Calculated properties

compound & system & method & remark & segregation-induced change in GB specific resistance [fΩ m²] & specific resistance (resistance × area) [fΩ m²] & mean electron reflection probability [%] & G/A (Landauer) [×10¹⁵ S/m²] \\
\hline
Cu at the (11-22)[1-100] symmetric tilt grain boundary in hcp Ru & substituting for Ru, 4.23 solute atoms per nm² & PBEsol + Landauer transport & the same calculation in r2SCAN missed its lab check on pure metals' clean boundaries; may not be converged & 0.194 & 0.587 & 49.5 & 0.8429 \\
F solute at the Ir Σ5(210)[001] STGB (fcc) & Ir-site substitution, solute areal density 3.03 nm⁻² & r²SCAN + Landauer transport & this method missed its lab check on pure metals' clean boundaries; the solute changed the boundary's structure; may not be converged & 0.329 & 0.787 & 61.7 & 0.7842 \\